At the r2SCAN level, PbLu<sub>15</sub>Ti<sub>16</sub>O<sub>56</sub> (space group Cm, monoclinic) shows a magnetic moment of 0.00 μB/atom. According to r2SCAN, Li<sub>3</sub>SbO<sub>4</sub> (space group I-43m, cubic) has a magnetic moment of 0.00 μB/atom. According to r2SCAN, Ti<sub>6</sub>Mo<sub>2</sub>N<sub>9</sub> (space group Immm, orthorhombic) (remark: the magnetic order is undecided) has a magnetic moment of 0.07 μB/atom. According to r2SCAN, Zr<sub>11</sub>C<sub>8</sub> (space group C2/m, monoclinic) (remark: the magnetic order is undecided) has a magnetic moment of 0.06 μB/atom. According to r2SCAN, AcNiC<sub>2</sub> (space group P4/nmm, tetragonal) has a magnetic moment of 0.00 μB/atom. At the HSE06 level, SrLaZnNbO<sub>6</sub> (space group P2<sub>1</sub>, monoclinic) shows a magnetic moment of 0.00 μB/atom. At the r²SCAN+rVV10 level, Hg<sub>2</sub>ZnTe<sub>3</sub> (space group Cc, monoclinic) shows a magnetic moment of 0.00 μB/atom. According to HSEsol, Ag<sub>15</sub>Cd<sub>8</sub>Ge<sub>8</sub>BCSe<sub>31</sub> (space group P1, triclinic) has a magnetic moment of 0.00 μB/atom.